Crystal; Case; Method; Remark; ΔBE(Hf 4f7/2) vs. the substrate peak [eV]
hydroxylated monoclinic HfO2(-111), with 2.3 terminal OH, 2.3 bridging OH and 2.3 H2O per nm²; "surface Hf atom (bonded to 6 O, and to S of the adsorbate; 2.0 Å below the adsorbate-free surface's top heavy atom) beside intact adsorbed EtSH, coverage 0.76 per nm²"; PBEsol ΔSCF on r2SCAN+rVV10 geometries; "its lab check passed, but had no case like this; less sure for a transition metal in a compound"; 0.18